- Si3C (P6_3mc, No. 186): DFT-HSE06 V/N 14.7 A^3/atom